[rVV10] C1 Ge5 Pb2 Si4 (P3m1), at a pressure of 1.5 GPa: density of states within about 0.4 eV of the Fermi level = 0.360 states/eV per atom
[MACE-MPA-0 (machine-learned potential)] Co3Al intermetallic (P-3m1), uniaxially strained by -2% along [11-20]: energy relative to the unstrained cell = 3.296 meV/atom, uniaxial stress, positive in tension = -4.640 GPa
[GFN1-xTB (tight binding)] Ga2Al2SbAs3 (R3m) (remark: without LO-TO splitting): top optical phonon = 339 cm⁻¹
[PBE0] Al5 As3 P2 (R3m): calculated smallest direct gap = 3.546 eV
[GGA-PBE] chromium iron oxide (CrFe3O6) (R3), biaxial ε∥ = -2%, (0001) plane: lattice constant a = 4.917 Å, lattice constant c = 14.07 Å, density = 5.336 g/cm³, mean distance to the nearest neighbour = 1.918 Å, shortest distance from Cr to its first shell of neighbours = 1.914 Å, longest distance from Cr to its first shell of neighbours = 1.996 Å
[r2SCAN meta-GGA] scandium nitride (ScN) (P63mc), in the InN lattice: shear modulus (Hill average) = 55.18 GPa, Young's modulus (Hill average) = 141.0 GPa, elastic constant C11 = 193.6 GPa, elastic constant C12 = 82.12 GPa, elastic constant C13 = 70.64 GPa
[GGA-PBE] PdAu intermetallic (R-3m), biaxially strained by +2.4% in the (0001) plane, cell otherwise fixed (remark: without LO-TO splitting): top optical phonon = 170 cm⁻¹
[GGA-PBEsol] indium aluminum oxide (InAlO3) (R32): energy of formation = -2.30 eV per atom